First-principles data

Ca2Rh4AgSb3 in No. 115
functional: DFT-r2SCAN
states at the Fermi level per eV per atom of its element (Ca 3d): 0.34
states at the Fermi level per eV per atom of its element (Rh 4d): 0.61
states at the Fermi level per eV per atom of its element (Ag 4d): 0.097
states at the Fermi level per eV per atom of its element (Sb 5s): 0.039
states at the Fermi level per eV per atom of its element (Sb 5p): 0.55

Ni13Cu3 in No. 38
functional: DFT-r2SCAN
states at the Fermi level per eV per atom of its element (Ni 3d): 1.29
states at the Fermi level per eV per atom of its element (Cu 3d): 0.30

BaPa4O10 in No. 139
functional: DFT-r2SCAN
states at the Fermi level per eV per atom of its element (Ba 5d): 0.19
states at the Fermi level per eV per atom of its element (Pa 6d): 0.053
states at the Fermi level per eV per atom of its element (Pa 5f): 0.99
states at the Fermi level per eV per atom of its element (O 2p): 0.013

Cr2MnAl in Immm
functional: DFT-r2SCAN
states at the Fermi level per eV per atom of its element (Cr 3d): 0.69
states at the Fermi level per eV per atom of its element (Mn 3d): 0.63
states at the Fermi level per eV per atom of its element (Al 3p): 0.40

Ba3GaO5 in No. 140
functional: DFT-r2SCAN
states at the Fermi level per eV per atom of its element (Ba 5d): 0.064
states at the Fermi level per eV per atom of its element (Ga 4s): 0.001
states at the Fermi level per eV per atom of its element (Ga 4p): 0.002
states at the Fermi level per eV per atom of its element (O 2p): 0.96

MnRh14Ir in P4/mmm
functional: DFT-r2SCAN
states at the Fermi level per eV per atom of its element (Mn 3d): 0.42
states at the Fermi level per eV per atom of its element (Rh 4d): 1.07
states at the Fermi level per eV per atom of its element (Ir 5d): 0.88

Pt3GaB in R32
functional: DFT-r2SCAN
states at the Fermi level per eV per atom of its element (Pt 5d): 0.18
states at the Fermi level per eV per atom of its element (Ga 4s): 0.036
states at the Fermi level per eV per atom of its element (Ga 4p): 0.21
states at the Fermi level per eV per atom of its element (B 2p): 0.22

ZrAgSn2 in No. 129
functional: DFT-r2SCAN
states at the Fermi level per eV per atom of its element (Zr 4d): 1.03
states at the Fermi level per eV per atom of its element (Ag 4d): 0.067
states at the Fermi level per eV per atom of its element (Sn 5s): 0.028
states at the Fermi level per eV per atom of its element (Sn 5p): 0.28

La2Ir4Ge3Sb in No. 115
functional: DFT-r2SCAN
states at the Fermi level per eV per atom of its element (La 5d): 0.48
states at the Fermi level per eV per atom of its element (La 4f): 0.056
states at the Fermi level per eV per atom of its element (Ir 5d): 0.28
states at the Fermi level per eV per atom of its element (Ge 4s): 0.032
states at the Fermi level per eV per atom of its element (Ge 4p): 0.25
states at the Fermi level per eV per atom of its element (Sb 5s): 0.022

CuGe2Se4 in No. 111
functional: r2SCAN+rVV10
states at the Fermi level per eV per atom of its element (Cu 3d): 0.12
states at the Fermi level per eV per atom of its element (Ge 4s): 0.26
states at the Fermi level per eV per atom of its element (Ge 4p): 0.18
states at the Fermi level per eV per atom of its element (Se 4p): 0.29

IrSi64 in No. 166
functional: DFT-r2SCAN
states at the Fermi level per eV per atom of its element (Ir 5d): 1.24
states at the Fermi level per eV per atom of its element (Si 3p): 0.11

Sr4YS5 in No. 87
functional: r2SCAN+rVV10
states at the Fermi level per eV per atom of its element (Sr 4d): 0.32
states at the Fermi level per eV per atom of its element (Y 4d): 0.88
states at the Fermi level per eV per atom of its element (S 3p): 0.034

YFe2Ni in No. 166
functional: DFT-r2SCAN
states at the Fermi level per eV per atom of its element (Y 4d): 0.43
states at the Fermi level per eV per atom of its element (Fe 3d): 0.74
states at the Fermi level per eV per atom of its element (Ni 3d): 0.47

Li13Cd3 in Amm2
functional: DFT-r2SCAN
states at the Fermi level per eV per atom of its element (Cd 4d): 0.005

Sc5Ru6Al in No. 71
functional: DFT-r2SCAN
states at the Fermi level per eV per atom of its element (Sc 3d): 0.31
states at the Fermi level per eV per atom of its element (Ru 4d): 1.03
states at the Fermi level per eV per atom of its element (Al 3p): 0.28

LaCoIn4 in No. 51
functional: DFT-r2SCAN
states at the Fermi level per eV per atom of its element (La 5d): 0.40
states at the Fermi level per eV per atom of its element (La 4f): 0.084
states at the Fermi level per eV per atom of its element (Co 3d): 0.55
states at the Fermi level per eV per atom of its element (In 5s): 0.058
states at the Fermi level per eV per atom of its element (In 5p): 0.10